DFT results

We ran r²SCAN on monoclinic PtTlH4 (C2/c, monoclinic) and found that its absorption of a small sphere in water (400 to 700 nm) is 9.8 μm²/μm³ and its absorption of a small sphere in water (700 to 1350 nm) is 10 μm²/μm³.

We ran r²SCAN on monoclinic YPd4Au5 (C2/m, monoclinic) and found that its absorption of a small sphere in water (400 to 700 nm) is 18 μm²/μm³ and its absorption of a small sphere in water (700 to 1350 nm) is 5.4 μm²/μm³.

When hexagonal Ti4C3As (P63/mmc, hexagonal) is calculated with r²SCAN, the absorption of a small sphere in water (400 to 700 nm) is 14 μm²/μm³ and the absorption of a small sphere in water (700 to 1350 nm) is 5.8 μm²/μm³.

We ran r²SCAN on Hf2Zn (I4/mcm) and found that its absorption of a small sphere in water (400 to 700 nm) is 15 μm²/μm³ and its absorption of a small sphere in water (700 to 1350 nm) is 4.4 μm²/μm³.

We ran r²SCAN on Nb3Se3S (P63/m) and found that its absorption of a small sphere in water (400 to 700 nm) is 14 μm²/μm³ and its absorption of a small sphere in water (700 to 1350 nm) is 4.4 μm²/μm³.

We ran r²SCAN on tetragonal CaMg4Rh2 (P42/mnm, tetragonal) and found that its absorption of a small sphere in water (400 to 700 nm) is 20 μm²/μm³ and its absorption of a small sphere in water (700 to 1350 nm) is 5.1 μm²/μm³.

When tetragonal ordered CaIn0.8Al0.2 (P4/mmm, tetragonal) is calculated with r²SCAN, the absorption of a small sphere in water (400 to 700 nm) is 22 μm²/μm³ and the absorption of a small sphere in water (700 to 1350 nm) is 6.4 μm²/μm³.

We ran r²SCAN on rhombohedral La2RhZn16 (R3m, rhombohedral) and found that its absorption of a small sphere in water (400 to 700 nm) is 15 μm²/μm³ and its absorption of a small sphere in water (700 to 1350 nm) is 4.0 μm²/μm³.

We ran r²SCAN on rhombohedral CuIn4SnS8 (R3m, rhombohedral) and found that its absorption of a small sphere in water (400 to 700 nm) is 4.7 μm²/μm³ and its absorption of a small sphere in water (700 to 1350 nm) is 2.6 μm²/μm³.

When La4RhSe3 (Cmmm) is calculated with r2SCAN+rVV10, the absorption of a small sphere in water (400 to 700 nm) is 14 μm²/μm³ and the absorption of a small sphere in water (700 to 1350 nm) is 12 μm²/μm³.

When trigonal Y2Ir12P7 (P-3, trigonal) is calculated with r²SCAN, the absorption of a small sphere in water (400 to 700 nm) is 9.7 μm²/μm³ and the absorption of a small sphere in water (700 to 1350 nm) is 5.4 μm²/μm³.

We ran r²SCAN on orthorhombic BaIr2Zn3 (Cmcm, orthorhombic) and found that its absorption of a small sphere in water (400 to 700 nm) is 25 μm²/μm³ and its absorption of a small sphere in water (700 to 1350 nm) is 5.6 μm²/μm³.